Formula & Symmetry & System & Method & Remark & Result \\
\hline
interstitial Ti in amorphous Al3O3N & - & net charge +4, mean of per-cell minimum-energy sites & DFT-r2SCAN & this method missed its lab check; a learned potential made the glass & separation of the titanium atom from its closest neighbor 1.83 angstrom \\
cubic Ge (germanium) & Fd-3m, #227 & Ti on Ge's site at the perfect screw dislocation, Burgers vector 1/2⟨110⟩, line along ⟨110⟩, core structure: glide set, reconstructed with a double period, one defect per 16.1 Å of line & DFT-r2SCAN & - & shortest bond length of Ti at the dislocation core in the -1 charge state 2.49 angstrom; Löwdin Q(Ti), core site, charge state -1 0.81 e; Hirshfeld moment on the Ti atom at the dislocation core (q = -1) 0.86 μB; distance of the lowest-energy site from the dislocation core centre, charge state -1 0.7 angstrom; excess Voronoi volume of its most stable site in the clean dislocation core, for charge state -1 5.3 % \\